Calculated properties

optB88-vdW//rev-vdW-DF2 run on the reaction Ir(CH2CHCHCH2)* + O* → Ir* + CH2CHCH(CH2)O* on Ir(100) (remark: this method puts whole depositions too far uphill) finished: reaction energy (each species adsorbed separately) = 0.53 eV
r2SCAN run on In-Ga-Zn oxide (amorphous, 4:2:3 metal atomic ratio), In atom (bonded to 5 O; 4.00 Å from the defect) at an O vacancy (charge +2; the missing O was bonded to 2 In, 1 Ga and 1 Zn; nearest metals In at 2.1 Å, Zn at 2.3 Å, Ga at 2.5 Å, In at 2.7 Å and In at 3.4 Å) (remark: not checked against measurements; a learned potential made the glass; without the cell's charged background, about 0.2 eV higher per unit of positive charge; with the core hole its sign may differ) finished: initial-state In 1s binding-energy shift (relative to its element's mean in the defect-free film) = 0.10 eV, initial-state In 1s binding-energy shift (relative to the same atom without the defect) = -0.01 eV
PBEsol on r2SCAN+rVV10 geometries run on a free-standing (100) film of 6 cation layers cut from β (C2/m) Ga2O3, indexed on a 12.2 × 3.0 × 5.8 Å cell, 2×1 cell, bare, doped with 1 In for Ga per 35 Å² cell, dopants in the middle layers (remark: not checked against measurements) finished: solution energy (taking up bixbyite In2O3 and giving off β-Ga2O3) = 0.347 eV per In, magnitude of the change on doping in the vacuum-level step = 0.12 eV
HSE06 on r2SCAN geometries run on amorphous In2O3, H atom (neighbours In at 1.94 Å (which has 5 O), In at 2.08 Å (5 O); nearest O at 2.66 and 2.67 Å) at interstitial H (charge -1; as H on metal; nearest metals In at 1.9 Å, In at 2.1 Å, In at 2.9 Å, In at 3.3 Å and In at 3.4 Å) (remark: such values missed their lab check, which had only other elements; a learned potential made the glass; usually not the lowest form at this charge) finished: quadrupole coupling C_Q of ²H = 0.052 MHz, field-gradient asymmetry η = 0.09
PBEsol run on lone Cu adatom on the Mn-alloyed Ta(110) surface, with Mn in 25% of top-layer sites (remark: the same calculation in r2SCAN+rVV10 missed its lab check on metal adatoms; the clean slab's structure differs between functionals; the added element's arrangement is assumed) finished: adsorption energy from the free atom (negative if bound) = -4.110 eV
r2SCAN run on Pca2_1 ZrO2:Mg with 3.12% Mg on the cation sublattice and 1.56% compensating plus 3.12% uncompensated V_O on the O sublattice, stress-free, one quasi-random Zr31MgO61 cell, single domain, axis 1 the long one and 3 along the polarization as counted from fluorite (remark: not checked against measurements) finished: piezoelectric constant d31 = -1.0 pm/V, piezoelectric constant d32 = -2.4 pm/V, piezoelectric constant d15 = 0.1 pm/V, piezoelectric constant d24 = 14.6 pm/V
ωB97M-V//ωB97X-D3(BJ) run on gas-phase dissociative electron attachment e⁻ + YCl2(OtBu) → YCl(OtBu) + Cl⁻ (remark: not checked against measurements) finished: thermochemical threshold energy at 0 K = 1.78 eV
r2SCAN on r2SCAN+rVV10 geometries run on pristine (-111) facet of m-ZrO2, O atom (in C12H10Co2O6; bonded to C; one of 4 alike) of reacted dicobalt hexacarbonyl tert-butylacetylene (rearranged), coverage 0.75 per nm² (remark: other products may be lower) finished: Bader charge of O (ground state) = -1.14 e, range of the initial-state O 1s shifts over the like atoms (highest less lowest) = 0.45 eV
HSE06 run on wurtzite aluminum nitride, aluminum monovacancy next to a hafnium-on-aluminum substitution, charge -1, spin 1/2, about C1 symmetry, nucleus: Al with 4 N at 1.87 to 1.89 Å, 1.89 Å from the atom with the most spin (remark: the isotropic part lacks core polarization) finished: isotropic ²⁷Al hyperfine coupling a = -25.8 MHz, axial ²⁷Al hyperfine coupling b (A∥ = a + 2b) = 1.25 MHz
r2SCAN+rVV10 run on a-As2Se3, one CO2 molecule, at one cell's bottleneck, centred 2.23 Å from the nearest atom of the undisturbed glass, closest contact C to As 2.92 Å, at the transition state (remark: a learned potential made the glass; a lower path may be missing) finished: harmonic wavenumber of the guest with the glass held still (7th highest mode) = 120 cm-1, harmonic wavenumber of the guest with the glass held still (8th highest mode) = 110 cm-1
LAK on r2SCAN geometries run on amorphous Ga2O3, O atom (bonded to 3 Ga; 2.75 Å from the defect) at interstitial H (charge +1; as a hydroxyl; nearest metals Ga at 2.4 Å, Ga at 2.4 Å, Ga at 2.5 Å, Ga at 2.5 Å and Ga at 2.6 Å) (remark: such values missed their lab check; a learned potential made the glass) finished: quadrupole coupling C_Q of ¹⁷O = 5.14 MHz
rev-vdW-DF2//r2SCAN+rVV10 run on clean Mo(211) surface after uptake of 12.4 Br atoms/nm², removal of one surface atom as MoBr4(g), 0.97 nm² cell (remark: not checked against measurements; a rebuilt layer, which a real surface needn't reach; an upper bound; r2SCAN+rVV10's magnetism here may be an artefact) finished: removal energy (at the easiest site found, with any ligands taken from the surface) = -0.32 eV
r2SCAN+rVV10 run on fluorinated (-111) face of monoclinic-phase HfO2 carrying 18.3 fluorine atoms per square nanometer, C atom (bonded to H, C and 2 Co) of intact adsorbed dicobalt hexacarbonyl tert-butylacetylene, coverage 0.76 per nm² (remark: the surface is metastable, as it has a lower form; a bond of the surface opens) finished: bond length C-H = 1.08 Å, bond length C-C = 1.34 Å, shortest bond length C-Co = 1.94 Å, longest bond length C-Co = 1.96 Å, height above the adsorbate-free surface's top heavy atom = 4.2 Å
optB88-vdW//rev-vdW-DF2 run on reaction Hf(CH3O)(MeCp)2(CH3)* → Hf(CH3O)(MeCp)2(CH2)* + H* on Hf/N-terminated HfN(100) (remark: the same calculation in rev-vdW-DF2 missed its lab check) finished: activation barrier from the adsorbed reactant = 1.07 eV, energy of the transition state relative to the gas-phase reactant = -1.45 eV
CCSD(T)//ωB97X-D3(BJ) run on gas-phase ion-pair formation e⁻ + Si(nBu)F3 → SiF3⁻ + nBu⁺ (rearranged) + e⁻ (remark: not checked against measurements) finished: thermochemical threshold energy at 0 K = 8.99 eV
transition-state theory with Eckart tunneling on ωB97M-V//ωB97X-D3(BJ) run on protolytic elimination of HCl from WO2Cl2 + CH3SH to form WO2(CH3S)Cl in the gas phase (remark: this method missed its lab check on rates) finished: log10 of the rate constant in cm³ molecule⁻¹ s⁻¹ (100 °C, high-pressure limit) = -22.9, log10 of the rate constant in cm³ molecule⁻¹ s⁻¹ (200 °C, high-pressure limit) = -21.1, log10 of the rate constant in cm³ molecule⁻¹ s⁻¹ (300 °C, high-pressure limit) = -19.9, log10 of the rate constant in cm³ molecule⁻¹ s⁻¹ (400 °C, high-pressure limit) = -19.1